First-principles data

compound, symmetry, system, method, remark, result
AuSi₂N₃, Cmc2₁, -1.2% biaxial strain in the (100) plane, r2SCAN, -, longest Si bond length in the first coordination shell 1.771 Å; strain component in the direction normal to (100) 0.689 %
InAl2P2As, P3m1, -, SevenNet-l3i5 (machine-learned potential), without LO-TO splitting, highest optical phonon frequency at Γ 392 cm^-1
Ga₁₂P₆As₃BiSb₂, P1, -, PET-OMat-S+D3(BJ) (machine-learned potential), without LO-TO splitting, highest optical phonon frequency at Γ 352 cm^-1
BaFe₂Ga₂O₇, C2/c, -, PBE+U, -, net spin moment 0.00 Bohr magnetons per atom